Calculated properties

We ran r²SCAN on a silver interstitial in diamond cubic Si (most favourable atomic arrangement for each defect charge) and found that its trace of the relaxation volume tensor for q = +1, E_F at the VBM is 14.2 Å³, its relaxation volume in charge state +1 with the Fermi level at the conduction band minimum is 11.4 Å³, its biaxial strain coefficient of the formation energy ((001) plane, tensile strain positive) in charge state +1, Fermi energy at the valence-band maximum is -109 meV/% and its formation energy strain slope, uniaxial tension ∥ [110], q = +1, E_F − E_VBM = 0 is -51 meV/%.
When an O atom (bonded to 4 In at 2.10 to 2.31 Å) in In2O3 in the amorphous state (quenched sample no. 4, free of defects) is calculated with r²SCAN with semicore states (remark: such values missed their lab check; a learned potential made the glass), the ¹⁷O C_Q is 1.08 MHz.
We ran PBE0-D3(BJ)//ωB97X-D3(BJ) on the gas-phase dissociative ionization e⁻ + Se(OEt) → Se + OEt⁺ (rearranged) + 2 e⁻ (remark: not checked against measurements) and found that its 0 K thermochemical threshold energy is 8.72 eV.
When an adlayer of C2H5 on Pt(111) (1.29 nm² cell) is calculated with r²SCAN+rVV10//rev-vdW-DF2, the average formation energy per adsorbate at a coverage of 7.0 nm⁻², relative to gas-phase CH4 and H2 is 1.11 eV, the average formation energy per adsorbate at a coverage of 7.8 nm⁻², relative to gas-phase CH4 and H2 is 1.35 eV and the average formation energy per adsorbate at a coverage of 9.3 nm⁻², relative to gas-phase CH4 and H2 is 1.76 eV.
When Al3Sc (L12, Cu3Au structure type), Σ5 (210)[001] symmetric tilt GB, Ti on Al site (on the Al site under the strongest compression, 1 solute/1.12 nm²) is calculated with r²SCAN (remark: not checked against measurements), the ΔE_seg from a substitutional site in bulk Al3Sc (negative = attractive) is -0.32 eV.
When indium on the hafnium site neighboring carbon on the oxygen site in monoclinic HfO2 in P2_1/c (charge +3, at a 3-fold site of O, C1 symmetry, local vibrational mode: the 2nd highest of 3) is calculated with HSE06 at r²SCAN's lattice (remark: its lab check passed, but had no case like this; the structure may be metastable in r2SCAN), the harmonic vibrational frequency is 1010 1/cm.
When the aqueous [Co(NH3)4(H2O)2]³⁺ ion (S = 0 state in an octahedral environment) is calculated with B3LYP-D4/C-PCM with no outer waters, the distance from the most positive H to its bonded O atom is 0.973 Å, the zero point energy E_ZP is 558.8 kJ mol⁻¹ and the coordination number of Co is 6.
When the reaction chain-C6* → 2 CCC* on Ru/Si-terminated CsCl-type RuSi(110) (chain-C6: a chain of bare carbon atoms) is calculated with harmonic transition-state theory on r²SCAN+rVV10//rev-vdW-DF2 (remark: the same calculation in rev-vdW-DF2 missed its lab check on barriers), the base-10 logarithm of the forward reaction rate constant in s⁻¹ at 200 °C is -2.7, the base-10 logarithm of the forward reaction rate constant in s⁻¹ at 300 °C is 0.0, the base-10 logarithm of the forward reaction rate constant in s⁻¹ at 400 °C is 1.9 and the log10 of the reverse rate coefficient in s⁻¹ per surface site at 300 °C, for unit coverages of the reacting species is 4.8.
We ran RPBE//rev-vdW-DF2 on BF3(a) → BF2(a) + F(a) on the Rh(111) facet (remark: not checked against measurements) and found that its reaction energy at infinite separation of the adsorbed species is 1.24 eV.
When a native oxygen interstitial neighboring a native oxygen interstitial in indium gallium zinc oxide InGaZnO4 in P2/m (Ga and Zn ordered in rows, charge -2, C1 symmetry, local vibrational mode: the highest of 2, mainly a stretch of O-O) is calculated with RPBE at r²SCAN's lattice (remark: its lab check passed, but had no case like this; the structure may be metastable in r2SCAN; may depend on the cell's size and k-points), the harmonic vibrational frequency is 855 1/cm.
We ran PBEsol ΔSCF on r²SCAN+rVV10 geometries on a C atom (in CF; bonded to F, and to O and Al of the surface) of reacted CF2 (split into CF (on Al and O) and F (on Al)) on bare α-Al2O3(0001) (coverage 0.73 per nm²) (remark: its lab check passed, but had no case like this; other products may be lower; less sure, as electrons probably drifted into a level that the hole pulls down) and found that its C 1s XPS peak position on a binding-energy scale zeroed at the adsorbate-free surface's vacuum level and calibrated with one measured line is 293.57 eV.
When the reaction OH* + PhSH → SPh* + H2O (PhSH = benzenethiol) on methylated amorphous SiO2 (a model of SiOCH), with 2.8 Si-CH3 and 1.4 OH per nm² (1.45 nm² cell, gas at 10 Pa) is calculated with transition-state theory on optB88-vdW//r²SCAN+rVV10 (remark: r2SCAN+rVV10 missed its lab check on sticking probabilities; one patch of a glass that a learned potential made; the slab may have a lower form), the Arrhenius activation energy for reaction from the adsorbed state (250 °C) is 1.88 eV, the log10(k/s⁻¹) from the adsorbed state at 250 °C is -6.3, the common logarithm of the rate coefficient for the reverse process (per second) at 250 °C is 3.4 and the log10 of the reactive sticking probability at 250 °C is -14.5.